Simulation summary

Formula; Space group; System; Method; Result; experimental value
AuAl₂Bi₂; C2/c, monoclinic; uniaxial [001] strain of -0.5%; DFT-PBEsol; volume per atom 23 Å3/atom; -
GaSb; P4/nmm, tetragonal; -; rev-vdW-DF2; "a 3.209 Å; lattice parameter c 9.221 Å; density 6.698 g/cc; mean distance to the closest neighbouring atom 3.075 Å; shortest Ga–X distance (X any atom) 2.986 Å"; GaSb (zincblende, F-43m): density 5.614 g/cm³